Calculated properties

Crystal & Theory & Change in permanent dipole moment Δμ [D] \\
\hline
hexagonal boron nitride containing substitutional carbon at B(0,0), B(1,2), N(1,1) and N(1,2), oxygen at N(-1,1) and beryllium at B(-1,1) under a strain of (+1%, +1%) & r2SCAN Berry phase and orbital centroids & 18.6 \\